bare Pt(111), Cl atom (bonded to 3 Pt of the surface; one of 2 alike) of the adsorbed product of the step SiH2Cl* → SiH2* + Cl* (earlier: SiH2Cl2 dissociates at its bond to Cl), coverage 0.94 per nm²
functional: r²SCAN+rVV10
remark: the program warned about the relaxation's electronic state; the product may have lower forms
closest Cl–Pt contact distance to the surface: 2.45 Å
maximum Cl–Pt bond distance to the substrate: 2.56 Å
vertical position with respect to the top non-H surface atom prior to adsorption: 1.8 Å